When ZrVSn [I4/mmm] is calculated with r²SCAN, the density ρ is 7.14 g/cm³, the atomisation energy per atom is 4.94 eV per atom and the total density of states (TDOS) at EF is 0.361 per eV per atom.

When pyrochlore KTaO3 is calculated with r²SCAN, the density ρ is 6.02 g/cm³ and the atomisation energy per atom is 6.35 eV per atom. When KTaO3 (cubic perovskite, Pm-3m) is measured, the density is 7.022 g/cm³ (calculated from crystal structure).

When MgBeSe2 [Pna21] is calculated with r²SCAN+rVV10, the density ρ is 3.75 g/cm³, the formation energy with respect to competing phases is 48 meV/atom and the atomisation energy per atom is 3.94 eV per atom.

When Nb8V2Tc4O7 [P4/mmm] is calculated with r²SCAN, the density ρ is 8.15 g/cm³, the formation energy with respect to competing phases is 135 meV/atom, the atomisation energy per atom is 6.54 eV per atom and the total density of states (TDOS) at EF is 0.49 per eV per atom.

We ran r²SCAN on Mg6Zn2NiO9 [P-3m1] and found that its density ρ is 4.72 g/cm³, its formation energy with respect to competing phases is 34 meV/atom and its atomisation energy per atom is 4.86 eV per atom.

We ran r²SCAN on NdOs2 [P63/mmc] and found that its density ρ is 15.51 g/cm³, its formation energy with respect to competing phases is -21 meV/atom and its total density of states (TDOS) at EF is 0.98 per eV per atom.

When Ca2FePdH6 [Fm-3m] is calculated with r²SCAN, the density ρ is 4.44 g/cm³, the formation energy with respect to competing phases is 79 meV/atom and the atomisation energy per atom is 3.18 eV per atom.

When AlNb3O6 [P6322] is calculated with r²SCAN, the density ρ is 6.08 g/cm³, the formation energy with respect to competing phases is 62 meV/atom and the atomisation energy per atom is 6.70 eV per atom.

We ran r²SCAN on TlAgS2 [I-42d] and found that its density ρ is 6.07 g/cm³, its formation energy with respect to competing phases is 7 meV/atom and its atomisation energy per atom is 2.94 eV per atom.

We ran r²SCAN on cubic Th3P4-type Ti3N4 and found that its density ρ is 5.18 g/cm³, its formation energy with respect to competing phases is 230 meV/atom and its atomisation energy per atom is 6.21 eV per atom.

We ran r²SCAN on α-WC and found that its density ρ is 15.61 g/cm³, its formation energy with respect to competing phases is -172 meV/atom, its atomisation energy per atom is 7.97 eV per atom and its total density of states (TDOS) at EF is 0.14 per eV per atom. Experimentally, it has a density of 15.7 g/cm³ (pore-free) and a cohesive energy of 8.31 eV per atom (hexagonal, atomization energy from thermochemical data at 298 K).

We ran r²SCAN on ZrAsTe [Immm] and found that its density ρ is 6.74 g/cm³, its formation energy with respect to competing phases is -4 meV/atom, its atomisation energy per atom is 4.63 eV per atom and its total density of states (TDOS) at EF is 0.12 per eV per atom.

When ZnAs2Cl2 [R-3m] is calculated with rev-vdW-DF2, the density ρ is 3.98 g/cm³ and the formation energy with respect to competing phases is 41 meV/atom.

When ordered MgTe0.75Se0.25 [P-4m2] is calculated with r²SCAN+rVV10, the density ρ is 3.70 g/cm³, the formation energy with respect to competing phases is 19 meV/atom and the atomisation energy per atom is 3.31 eV per atom.

When VMnRuRh [F-43m] is calculated with r²SCAN, the density ρ is 9.40 g/cm³ and the total density of states (TDOS) at EF is 0.24 per eV per atom.

We ran r²SCAN on SrCdO2 [R-3m] and found that its density ρ is 6.49 g/cm³, its formation energy with respect to competing phases is 24 meV/atom and its atomisation energy per atom is 4.22 eV per atom.